Calculations on the transition state of the gas-phase protolysis Pt(CH2CHCH2)2 + CH3CH2OH → Pt(CH2CHCH2)(CH3CH2O) + CH3CHCH2 (singlet path) with ωB97X-D3(BJ) yield a Pt-C distance (breaking bond) of 2.21 Å, a Pt-C Mayer bond order (breaking bond) of 0.76, a H-O distance (breaking bond) of 1.26 Å, a H-O Mayer bond order (breaking bond) of 0.37, a Pt-O distance (forming bond) of 2.05 Å and a Pt-O Mayer bond order (forming bond) of 0.46.

With r2SCAN+rVV10//rev-vdW-DF2, we obtain for the reaction Ru(dmpd)2* → Ru(dmpd)* + dmpd* on Ru(0001) precovered with 5.0 H per nm² (1.59 nm² cell, dmpd: 2,4-dimethylpentadienyl) (remark: the same calculation in rev-vdW-DF2 missed its lab check on clean surfaces' barriers; the barrier may be far too high, as the path may not begin at the reactant's lowest pose; the search may have missed a lower arrangement of the layer; the clean surface's value is doubtful; the clean surface was searched harder than the layer; DFT didn't follow the whole path; the saddle is mainly another motion than the bond's breaking; it binds differently on the clean surface) an energy of the transition state less that on the clean surface, both relative to the gas of 0.78 eV.

With r2SCAN+rVV10//rev-vdW-DF2, we obtain for CH<sub>3</sub>OH* → CH<sub>3</sub>* + OH* on CH<sub>2</sub>CHCH<sub>2</sub>-precovered Ir(211) (1.8 CH<sub>2</sub>CHCH<sub>2</sub>/nm²) (A = 1.09 nm²) (remark: the same calculation in rev-vdW-DF2 missed its lab check on clean surfaces' barriers) an activation barrier from the adsorbed reactant of 1.57 eV, a reverse activation barrier from the separately adsorbed products of 2.84 eV, an energy of the transition state relative to the gas-phase reactant of 0.69 eV and an energy of the transition state less that on the clean surface, both relative to the gas of 0.20 eV.

Calculations on P-4m2 Si<sub>3</sub>Ge with 3.8×10²⁰ Tl atoms/cm³ occupying 1.04% of the Si positions (ordered alloy, charge-neutral dopants repeated periodically, Si_2Ge_2-coordinated site, cell at the pristine-host r2SCAN lattice, site symmetry mm2 (C2v), spin-orbit omitted) with TASK on r2SCAN geometries (remark: not checked against measurements; another form is close in energy, and other methods may prefer it) yield a Fermi level below the valence band edge (undoped host with as many holes in rigid bands) of 0.209 eV and a density of states at the Fermi level (undoped host with as many holes in rigid bands) of 3e+21 per eV per cm³.

Calculations on an O atom (neighbours In at 2.14 Å (which has 4 O), In at 2.14 Å (4 O), In at 2.17 Å (6 O), Zn at 2.19 Å (4 O); 1.96 Å from the defect) at an O vacancy holding one H (charge -1; as H on metal; the missing O was bonded to 3 In and 1 Zn; nearest metals In at 2.0 Å, Zn at 2.2 Å, In at 2.3 Å, In at 2.3 Å and Ga at 3.0 Å) in amorphous In-Ga-Zn-O (In:Ga:Zn = 3:1:1) with HSE06 ΔSCF on r2SCAN geometries (remark: not checked against measurements; a learned potential made the glass; it may ionize in a larger cell; metals trap two of the electrons, and in HSE06 such forms are almost never as stable as charge +1; includes a lasting rearrangement of the glass; without the cell's charged background, about 0.2 eV higher per unit of positive charge) yield a core-level O 1s binding-energy shift (relative to its element's mean in the defect-free film) of -0.35 eV.

Calculations on the Te PKA in diantimony tritelluride (tetradymite, 3 Sb neighbours, 140 atoms, 0 K, r2SCAN+rVV10 lattice, kick direction [0.93 -1 0.07 0.06], 19° off the nearest bond, impact parameter 1.0 Å at the Sb atom 2.8 Å downstream) with r2SCAN molecular dynamics yield a greatest kinetic energy of any other atom (after a recoil of 6.91 eV) of 3.2 eV, a greatest kinetic energy of any other atom (after a recoil of 9.95 eV) of 4.8 eV, a greatest kinetic energy of any other atom (after a recoil of 14.3 eV) of 7.2 eV, a greatest kinetic energy of any other atom (after a recoil of 17.2 eV) of 8.8 eV, a greatest kinetic energy of any other atom (after a recoil of 18.8 eV) of 9.6 eV and a greatest kinetic energy of any other atom (after a recoil of 20.6 eV) of 10.6 eV.

With HSE06 ΔSCF on r2SCAN+rVV10 geometries, we obtain for an N atom (in C4H13N2Si; bonded to 2 C and Si, and to Al of the surface) of the adsorbed product of the step O-H* + SiH(NMe2)3 → O-SiH(NMe2)2* + HNMe2 on chlorinated (0001) surface of α-Al<sub>2</sub>O<sub>3</sub> carrying 5.1 terminal (singly bonded) Cl and 5.1 bridging OH per nm² (at a coverage of 0.73/nm²) (remark: its lab check passed, but had no case like this; the product may have lower forms) a core-level N 1s binding energy (from the vacuum level of the adsorbate-free surface, calibrated to one measured line) of 406.81 eV.

Calculations on Zr(NEtMe)4 adsorbed on W(110), with half a layer of O in threefold hollows (2×1) (associative (non-dissociative) adsorption at 0.59 nm⁻²) with r2SCAN+rVV10 (remark: at best metastable, as a reacted form is lower in r2SCAN+rVV10) yield a deformation energy of the surface of 0.66 eV, a deformation energy of the adsorbate of 2.28 eV, an interaction energy of the deformed adsorbate and surface of -5.65 eV and a nonlocal dispersion term of the adsorption energy of -1.53 eV.

Calculations on substitutional Cu on the Ta site in amorphous Ta<sub>4</sub>N (mean across local environments, one per site) with RPBE on r2SCAN geometries (remark: not checked against measurements; a learned potential made the glass; sites were chosen for an easy hop of the host's atom) yield a binding energy to a neighbouring Ta vacancy (positive if they attract) of 0.01 eV and an activation energy of the vacancy hop relative to Ta's own (barrier difference less binding) of -0.23 eV.

Calculations on an O atom (neighbours Ga at 1.84 Å (which has 4 O), Ga at 1.84 Å (4 O), Zn at 2.06 Å (4 O); 2.35 Å from the defect) at an O vacancy (charge +2; the missing O was bonded to 3 Ga and 1 Zn; nearest metals Zn at 2.3 Å, Ga at 2.4 Å, Ga at 2.5 Å, Ga at 2.6 Å and Ga at 3.2 Å) in amorphous Ga-Zn mixed oxide with a molar Ga-to-Zn ratio of 5:1 with HSE06 on r2SCAN geometries (remark: such values missed their lab check; a learned potential made the glass; includes a lasting rearrangement of the glass) yield a quadrupole coupling C_Q of ¹⁷O of 5.53 MHz and a field-gradient asymmetry η of 0.17.

Calculations on the point defect Pt<sub>Ti</sub> in rutile titanium(IV) oxide [P4<sub>2</sub>/mnm, no. 136] (total magnetic moment 1 μB for q = -1 and 0 μB for q = -2) with r2SCAN + one-dimensional multiphonon theory with HSE06 coupling (remark: the spin is unsure; depends on the cell's size; such values missed their lab check badly, and real capture can be far faster) yield a direct multiphonon capture cross-section at 300 K (electron capture at charge -1) of 5.5e-17 cm².

Calculations on the In_P point defect near the Al<sub>2</sub>O<sub>3</sub>/In-terminated InP(001) heterointerface (4.7 Å into the InP from interface 2, the lower cation-terminated (001) face of InP against Al2O3, at a site bonded to 4 In) with r2SCAN (remark: one site in one model; the same calculation in HSE06 missed its lab check) yield a transition level above valence band of InP (+2/0) of 0.24 eV and a transition level above valence band of InP (0/-1) of 0.74 eV.